Calculated properties

## InAl6P4As3 (R3m, #160), neutral antisite indium on the aluminum sublattice (site 3 of 6), vs. pure elements, 42 atoms/cell
r²SCAN results
defect formation energy: 0.60 eV

## Ag3AsO4 (P-1, #2), neutral silver vacancy defect (site 1 of 4), vs. pure elements, 32 atoms/cell
HSE results
remark: doubtful: it includes the strain energy of another functional's geometry
defect formation energy: 1.26 eV

## Cd7S5Se2 (I-4m2), neutral Cd vacancy (site 1 of 4), 28-atom cell, from the pure elements
MACE-MPA-0 (machine-learned potential) results
defect formation energy: 3.09 eV

## MgZnGa (C2/m), neutral Ga vacancy, 24-atom cell, from the pure elements
HSE results
remark: doubtful: it includes the strain energy of another functional's geometry
defect formation energy: 0.24 eV

## Y2Sc4InN7 (C2/m, #12), neutral antisite yttrium on the scandium sublattice (site 2 of 2), vs. pure elements, 42 atoms/cell
MACE-MPA-0 (machine-learned potential) results
defect formation energy: 0.53 eV

## Ga3Al5P8 (Amm2), neutral P vacancy (site 6 of 6), 32-atom cell, from the pure elements
r²SCAN results
defect formation energy: 4.64 eV

## Ti5Pt3 (P63/mcm), neutral Ti vacancy (15-fold site), 32-atom cell, Ti-rich
r²SCAN+SOC results
remark: doubtful: it includes the strain energy of another functional's geometry
defect formation energy: 3.47 eV

## Ga4AlSb5 (Cm), neutral Sb vacancy (site 1 of 5), 30-atom cell, from the pure elements
r²SCAN results
remark: doubtful: it includes the strain energy of another functional's geometry
defect formation energy: 3.17 eV

## Ti3Ni3Ge2Si (P-62m, #189), neutral antisite silicon on the nickel sublattice, vs. pure elements, 27 atoms/cell
GGA-PBEsol results
defect formation energy: 0.93 eV

## BaGaGeH (P3m1), neutral H vacancy, 36-atom cell, from the pure elements
MS0 results
remark: doubtful: it includes the strain energy of another functional's geometry
defect formation energy: 0.68 eV

## Ti3AlN2 MAX phase, neutral titanium vacancy defect (6-fold site), vs. pure elements, 48 atoms/cell
r²SCAN results
defect formation energy: 3.63 eV

## La3TiAl2O9 (Cmmm, #65), neutral aluminum vacancy defect, vs. pure elements, 30 atoms/cell
HSE results
remark: doubtful: it includes the strain energy of another functional's geometry
defect formation energy: 5.84 eV